| compound | space group | system | theory | remark | ²⁷Al principal hyperfine constant Aii (smallest in magnitude) [MHz] | intermediate-magnitude principal component of A(²⁷Al) [MHz] | largest-magnitude principal component of A(²⁷Al) [MHz] |
|---|---|---|---|---|---|---|---|
| w-AlN | - | hafnium–vacancy complex (Hf_Al–V_Al), charge -1, spin 1/2, about C1 symmetry, nucleus: Al with 4 N at 1.87 to 1.90 Å, 1.87 Å from the atom with the most spin | HSE06 | the isotropic part lacks core polarization | -27.2 | -30.2 | -30.8 |
| alpha-Al2O3 | R-3c, no. 167 | cobalt interstitial defect (Co_i), charge +2, spin 3/2, about Ci symmetry, nucleus: Al with 6 O at 1.83 to 2.03 Å, 3.69 Å from the atom with the most spin, mean of 2 alike | HSE06 | the isotropic part lacks core polarization | 1.04 | 1.15 | 2.68 |